First-principles data

TaHfScO6 (space group P4_2nm)
functional: r²SCAN+rVV10
atomic volume: 12 Å³/atom